Task: estimate the LC-ωPBE-D3(BJ)/SMD//B3LYP-D4 result for the aqueous-phase reaction of HF plus H3O⁺ with the titanium silicate model cluster Ti(OH)3–OSi(OH)3 that breaks the Ti–O bond (3 further explicit waters, etchant at 1 mol/L, its parts already together, a path on which the metal first binds the new group) (remark: this method missed its lab check; the change with temperature is unreliable; the metal has fewer neighbors than in many solids, so may react far more easily than its film; the metal may hold too few waters; ωB97M-V's barriers on metals are below measured ones; forms with a further bridge, which can be much lower, were left out).
Answer: log₁₀(k_TST/s⁻¹) per bond (80 °C, [preassociated etchant] = 1 M) 8.3

Task: estimate the DLPNO-CCSD(T)/CBS//B3LYP-D4 plus ωB97M-V/SMD solvation result for aqueous acid attack by H3O⁺ on cluster-modeled InAs (In(OH)2(H2O)-AsH2) with hydrolytic In-As bond rupture (no further explicit waters, etchant at 1 mol/L, hydrolysis) (remark: this method missed its lab check; the change with temperature is unreliable; the metal has fewer neighbors than in many solids, so may react far more easily than its film; the metal may hold too few waters; with so few waters the barrier may be far off; ωB97M-V's barriers on metals are below measured ones).
Answer: log10 of the Eyring rate constant per bond (s⁻¹) at 80 °C and 1 M etchant -6.7 and log10 of the Eyring rate constant per bond (s⁻¹) at 160 °C and 1 M etchant -3.3

Task: estimate the ωB97M-V/C-PCM//B3LYP-D4 result for the aqueous cleavage of the Ge-Ge bond of Ge(GeH3)(OH)2-GeH3 (a cluster model of germanium) by HF2⁻ (1 further explicit water, etchant at 1 mol/L, associative path) (remark: this method missed its lab check; the change with temperature is unreliable; with so few waters the barrier may be far off; ωB97M-V's barriers for Ge and SiGe are far above those from measured etch rates).
Answer: log10 of the Eyring rate constant per bond (s⁻¹) at 80 °C and 1 M etchant -4.8

Task: estimate the ωB97M-V/C-PCM//B3LYP-D4 result for water attack on cluster-modeled SiO2 (SiF3-OSi(OH)3) with Si-O bond rupture in aqueous solution (2 further explicit waters, in pure water, associative path) (remark: this method missed its lab check; the change with temperature is unreliable).
Answer: lg(k/s⁻¹) per bond from Eyring theory in pure H2O at 80 °C 5.9 and lg(k/s⁻¹) per bond from Eyring theory in pure H2O at 160 °C 5.3

Q: What does PBE0-D3(BJ)/SMD//B3LYP-D4 give for the aqueous cleavage of the Si-N bond of Si(NH2)2(OH)-NHSiH3 (a cluster model of silicon nitride) by HF (4 further explicit waters, etchant at 1 mol/L, associative path) (remark: this method missed its lab check; the change with temperature is unreliable; probably overstates the barrier, as another protonated group would leave first; ωB97M-V's Si-N barriers are far below those from measured etch rates)?
A: The log10 of the Eyring rate constant per bond (s⁻¹) at 80 °C and 1 M etchant is 5.2.

Task: estimate the PBE0-D3(BJ)/SMD//B3LYP-D4 result for Al-N bond breaking by HF(aq) plus H3O⁺(aq) in AlN modeled as an Al(OH)F(H2O)-NHAl(OH)2(H2O) cluster (3 further explicit waters, etchant at 1 mol/L, its parts already together, a path on which the metal first binds the new group) (remark: this method missed its lab check; the change with temperature is unreliable; the metal has fewer neighbors than in many solids, so may react far more easily than its film; the metal may hold too few waters; ωB97M-V's barriers on metals are below measured ones; forms with a further bridge, which can be much lower, were left out).
Answer: log₁₀(k_TST/s⁻¹) per bond (80 °C, [preassociated etchant] = 1 M) 3.8

Task: estimate the LC-ωPBE-D3(BJ)/SMD//B3LYP-D4 result for the aqueous oxidation of the Si-Sb bond of SiH2(OH)-SbH2 (a cluster model of antimony-doped silicon) by HO2⁻ (3 further explicit waters, etchant at 1 mol/L, multistep oxidation) (remark: this method missed its lab check; the change with temperature is unreliable).
Answer: log10 of the Eyring rate constant per bond (s⁻¹) at 80 °C and 1 M etchant 3.7

Task: estimate the PBE0-D3(BJ)/SMD//B3LYP-D4 result for aqueous-phase Si–Si bond scission by water (aided by NH3) in the SiH(SiH3)F-SiH3 cluster model of Si (3 further explicit waters, etchant at 1 mol/L, associative path) (remark: this method missed its lab check; the change with temperature is unreliable).
Answer: log10 of the Eyring rate constant per bond (s⁻¹) at 80 °C and 1 M etchant 3.9

Q: What does PBE0-D3(BJ)/SMD//B3LYP-D4 give for the aqueous cleavage of the Sn-O bond of Sn(CH3)(OH)2-OSn(OH)2CH3 (a cluster model of a tin-oxo resist) by acetic acid (3 further explicit waters, etchant at 1 mol/L, a path on which the metal first binds the new group) (remark: this method missed its lab check; the change with temperature is unreliable; rough, as its top isn't a saddle; the metal has fewer neighbors than in many solids, so may react far more easily than its film; the metal may hold too few waters; ωB97M-V's barriers on metals are below measured ones; forms with a further bridge, which can be much lower, were left out)?
A: The log10 of the Eyring rate constant per bond (s⁻¹) at 80 °C and 1 M etchant is 8.5.

Task: estimate the ωB97M-V/C-PCM//B3LYP-D4 result for water attack on cluster-modeled In2O3 (InF2(H2O)-OIn(OH)2(H2O)) with In-O bond rupture in aqueous solution (3 further explicit waters, in pure water, hydrolysis) (remark: this method missed its lab check; the change with temperature is unreliable; the metal has fewer neighbors than in many solids, so may react far more easily than its film; the metal may hold too few waters; ωB97M-V's barriers on metals are below measured ones; forms with a further bridge, which can be much lower, were left out).
Answer: lg(k/s⁻¹) per bond from Eyring theory in pure H2O at 80 °C 5.7 and lg(k/s⁻¹) per bond from Eyring theory in pure H2O at 160 °C 6.9

Task: estimate the ωB97M-V/C-PCM//B3LYP-D4 result for Si–C bond cleavage by H3PO4 in the low-k organosilicate cluster model Si(OH)2F-CH3 in aqueous solution (3 further explicit waters, etchant at 1 mol/L, associative path) (remark: this method missed its lab check; the change with temperature is unreliable).
Answer: log10 of the Eyring rate constant per bond (s⁻¹) at 80 °C and 1 M etchant -13.7 and log10 of the Eyring rate constant per bond (s⁻¹) at 160 °C and 1 M etchant -10.9

Task: estimate the PBE0-D3(BJ)/SMD//B3LYP-D4 result for the aqueous cleavage of the V-O bond of VO(OH)2-OVO(OH)2 (a cluster model of V2O5) by F⁻ (3 further explicit waters, etchant at 1 mol/L, a path on which the metal first binds the new group) (remark: this method missed its lab check; the change with temperature is unreliable; the vibrations don't confirm a saddle; the metal has fewer neighbors than in many solids, so may react far more easily than its film; the metal may hold too few waters; ωB97M-V's barriers on metals are below measured ones; forms with a further bridge, which can be much lower, were left out).
Answer: log10 of the Eyring rate constant per bond (s⁻¹) at 80 °C and 1 M etchant 4.1

Task: estimate the r2SCAN-D4/SMD//B3LYP-D4 result for the aqueous cleavage of the Si-N bond of Si(OH)3-NHSiH3 (a cluster model of silicon nitride) by water (6 further explicit waters, in pure water, associative path) (remark: this method missed its lab check; the change with temperature is unreliable; ωB97M-V's Si-N barriers are far below those from measured etch rates).
Answer: lg(k/s⁻¹) per bond from Eyring theory in pure H2O at 80 °C 2.5 and lg(k/s⁻¹) per bond from Eyring theory in pure H2O at 160 °C 2.7

Task: estimate the r2SCAN-D4/SMD//B3LYP-D4 result for the breaking of the Hf-O bond by HF(aq) in hafnium silicate modeled as the cluster Hf(OH)3-OSi(OH)3 (3 further explicit waters, etchant at 1 mol/L, a path on which the metal first binds the new group) (remark: this method missed its lab check; the change with temperature is unreliable; the metal has fewer neighbors than in many solids, so may react far more easily than its film; the metal may hold too few waters; ωB97M-V's barriers on metals are below measured ones; forms with a further bridge, which can be much lower, were left out).
Answer: log10 of the Eyring rate constant per bond (s⁻¹) at 80 °C and 1 M etchant 4.8

Q: What does LC-ωPBE-D3(BJ)/SMD//B3LYP-D4 give for the Ti-O bond cleavage of the Ti silicate cluster model Ti(OH)3-OSi(OH)3 by acid hydrolysis with H3O⁺ in water (3 further explicit waters, etchant at 1 mol/L, hydrolysis) (remark: this method missed its lab check; the change with temperature is unreliable; the metal has fewer neighbors than in many solids, so may react far more easily than its film; the metal may hold too few waters; ωB97M-V's barriers on metals are below measured ones; forms with a further bridge, which can be much lower, were left out)?
A: The log10 of the Eyring rate constant per bond (s⁻¹) at 80 °C and 1 M etchant is 7.2 and the log10 of the Eyring rate constant per bond (s⁻¹) at 160 °C and 1 M etchant is 6.2.

Task: estimate the ωB97M-V/C-PCM//B3LYP-D4 result for the cleavage of the Si–N bond in the cluster model Si(OSiH3)2(NH2)–NHSiH3 of silicon oxynitride by HF with H3PO4 in water (3 further explicit waters, etchant at 1 mol/L, its parts already together, associative path) (remark: this method missed its lab check; the change with temperature is unreliable; probably overstates the barrier, as another protonated group would leave first; ωB97M-V's Si-N barriers are far below those from measured etch rates).
Answer: log₁₀(k_TST/s⁻¹) per bond (80 °C, [preassociated etchant] = 1 M) 1.9 and log₁₀(k_TST/s⁻¹) per bond (160 °C, [preassociated etchant] = 1 M) 4.2